Simulation summary

| Formula | Space group | Theory | Remark | Magnetic moment [μ_B/atom] |
|---|---|---|---|---|
| rhombohedral Ho4Ba3O9 | R-3c | DFT (r2SCAN) | 4f moments left out | 0.00 |
| Ca2CdIn | Fm-3m | DFT (PBEsol) | - | 0.00 |
| orthorhombic GaCsSbBr7 | Pnma | r²SCAN+rVV10 | - | 0.00 |
| CuAu2Zn | Fm-3m | DFT (r2SCAN) | - | 0.00 |
| orthorhombic NiPS | Pmn2_1 | DFT (r2SCAN) | the magnetic order is undecided | 0.18 |
| AcVO4 | I41/amd | DFT (r2SCAN) | - | 0.00 |
| CsNaBaH4 | I4mm | DFT (r2SCAN) | - | 0.00 |
| trigonal Li7Ge2 | P-3m1 | DFT (PBEsol) | - | 0.00 |
| Nd2UO6 | P-3m1 | DFT (r2SCAN) | 4f moments left out | 0.00 |
| NaAlH4 | Cmc21 | DFT (r2SCAN) | - | 0.00 |
| Ca2Pt3Si | R-3m | DFT (r2SCAN) | - | 0.00 |
| cubic InAgCs2Cl6 | - | r²SCAN+rVV10 | - | 0.00 |
| cubic Laves phase LaAl2 | Fd-3m | DFT (r2SCAN) | - | 0.00 |
| cubic CuLa3Br3 | Pm-3m | r²SCAN+rVV10 | - | 0.00 |
| orthorhombic Nb2ScHoC4 | Imma | DFT (r2SCAN) | 4f moments left out | 0.00 |
| cubic AlBa2SbO6 | Fm-3m | DFT (r2SCAN) | - | 0.00 |